According to HSE06, a (010)-oriented monoclinic MnCaF6 surface (C2/m, #12) (slab thickness = 8.6 Å) has a conduction band minimum below the vacuum level of 5.94 eV.

At the HSE12s level, a film with its surfaces parallel to the (001) planes of lutetium vanadate (LuVO4) (ca. 8 Å thick, in the ordered crystal's own setting, outermost O sites occupied by S) shows a conduction band minimum below the vacuum level of 5.33 eV.

According to WC, a film with its surfaces parallel to the (110) planes of TcSrO3 (ca. 10 Å thick, in the ordered crystal's own setting, outermost O sites occupied by Se) has a conduction band minimum below the vacuum level of 4.03 eV.

At the WC level, the (11-20) surface of HgZn4SeTe4 (R3m) (6.4 Å film) shows a conduction band minimum below the vacuum level of 3.62 eV.